{"compound": "HfCoSi", "space_group": "P4/nmm", "system": "substitutional nickel on the cobalt site, 1 in every 8 substituted", "method": "HSE", "density of electronic states g(E) within roughly 0.4 eV on either side of the Fermi level [states/eV per atom]": 0.412}
{"compound": "IrPtNi2Al4", "space_group": "Cm", "system": "Pd substituting for Ni (next to 8 Al, 4 Ir, 1 Ni and 1 Pt), 1 in 8", "method": "vdW-DF-C09", "density of electronic states g(E) within roughly 0.4 eV on either side of the Fermi level [states/eV per atom]": 0.428}
{"compound": "K2NiCl4", "space_group": "I4/mmm", "method": "PBEsol+SOC", "density of electronic states g(E) within roughly 0.2 eV on either side of the Fermi level [states/eV per atom]": 0.270, "highest spin moment of any atom [μB]": 0.696, "maximum on-site orbital magnetic moment (absolute value) [μB]": 0.047}
{"compound": "WV2O6", "space_group": "P4_2/mnm", "system": "substitutional iridium on the vanadium site, 1 in every 8 substituted", "method": "SCAN+rVV10", "density of electronic states g(E) within roughly 0.4 eV on either side of the Fermi level [states/eV per atom]": 0.243, "spin polarization ratio near the Fermi energy [%]": 96.31, "net spin magnetic moment per cell [μB]": 14, "highest spin moment of any atom [μB]": 1.823}
{"compound": "BaSnZnSb2", "space_group": "Cmc21", "method": "GGA-PBEsol", "formation energy per atom [eV/atom]": -0.46}
{"compound": "Ag2BiO3", "space_group": "Pnn2", "system": "substitutional mercury on the silver site (3-fold site), 1 in every 8 substituted", "method": "MACE-MPA-0 (machine-learned potential)", "energy of substitution [eV]": -0.26}
{"compound": "CdMn2Br6", "system": "neutral Mn vacancy in a sheet, 36-atom cell, from the pure elements", "method": "r²SCAN", "remark": "doubtful: it includes the strain energy of another functional's geometry", "E_form [eV]": 4.18}
{"compound": "Ba3Hf3As5P", "space_group": "Cm", "method": "MS0", "density of electronic states g(E) within roughly 0.4 eV on either side of the Fermi level [states/eV per atom]": 0.158}
{"compound": "MgCdTe2", "space_group": "P1", "system": "substitutional gallium on the cadmium site (site 1 of 2), 1 in every 8 substituted", "method": "r²SCAN+D3(BJ)", "remark": "doubtful: the moment doesn't fit the electron count, so bands are partly filled on this k-mesh", "calculated largest energy gap near the Fermi level [eV]": 1.404, "calculated E_LUMO − E_HOMO [eV]": 0.000}
{"compound": "HfPt2S3Se3", "space_group": "Cm", "system": "two-dimensional structure, 1-layer-thick film", "method": "r²SCAN+D3(BJ)", "effective mass of electrons [mₑ]": 0.76}
{"compound": "MgZnSi2P4", "space_group": "I-4", "method": "GGA-PBEsol", "a-axis lattice constant [angstrom]": 5.510, "unit-cell edge length c [angstrom]": 10.41, "mass density [g/cm^3]": 2.835, "average distance from each atom to its closest neighbor [angstrom]": 2.298, "average nearest-neighbor distance around Si (CN = 4) [angstrom]": 2.255}
{"compound": "Sc3AgIn2", "space_group": "P4/mmm", "method": "GGA-PBEsol", "remark": "without LO-TO splitting", "highest phonon wavenumber at q = 0 (without LO–TO splitting) [cm⁻¹]": 208}
{"compound": "LiLaAg2P2", "system": "slab model of the (10-10) surface, roughly 15 angstroms thick, using the ordered phase's crystallographic axes", "method": "HSE", "calculated direct gap E_g,dir [eV]": 0.666}
{"compound": "NiAuIn4", "space_group": "P4/mmm", "system": "neutral missing gold atom, 24-atom cell, μ_i = μ_i(pure element)", "method": "HSE", "remark": "doubtful: it includes the strain energy of another functional's geometry", "E_form [eV]": 1.31}
{"compound": "La5GaSe4(100) slab", "space_group": "I4/m", "system": "14.4 Å thick film", "method": "r²SCAN", "WF [eV]": 2.43}
{"compound": "IrPtGe2(010) slab", "space_group": "P2_1/m", "system": "3.7 Å thick film", "method": "HSE", "WF [eV]": 4.84}
{"compound": "W2Mo", "space_group": "Cmmm", "system": "neutral missing molybdenum atom, supercell size: 24 atoms", "method": "GGA-PBEsol", "density of electronic states g(E) within roughly 0.4 eV on either side of the Fermi level [states/eV per atom]": 0.566}
{"compound": "Sn3PtS8", "space_group": "R-3m", "system": "two-dimensional structure, 1-layer-thick film", "method": "TM", "CBM depth below vacuum [eV]": 4.84}
{"compound": "hexagonal TiB2", "system": "substitutional aluminum on the titanium site, 1 in every 8 substituted", "method": "MS0", "remark": "doubtful: it includes the strain energy of another functional's geometry", "energy of substitution [eV]": 3.38}
{"compound": "Ru2Co3Ni5", "space_group": "P3m1", "method": "vdW-DF-C09", "remark": "doubtful: it includes the strain energy of another functional's geometry", "formation energy per atom [eV/atom]": 0.10}
{"compound": "LaYNi4Sn2", "space_group": "P-6m2", "method": "r²SCAN", "formation energy per atom [eV/atom]": -0.48}
{"compound": "ScCoFeGe2", "space_group": "I-4m2", "system": "substitutional nickel on the iron site, 1 in every 5 substituted", "method": "r²SCAN+rVV10", "energy of substitution [eV]": -1.05}
{"compound": "CdI2-type CaI2", "space_group": "P-3m1", "system": "sheet, 1 layer", "method": "HSE06+D3", "CBM depth below vacuum [eV]": 2.37}
{"compound": "MoAl5", "space_group": "R-3c", "system": "substitutional mercury on the aluminum site (next to 9 Al and 3 Mo), 1 in every 40 substituted", "method": "HSE", "density of electronic states g(E) within roughly 0.4 eV on either side of the Fermi level [states/eV per atom]": 0.181}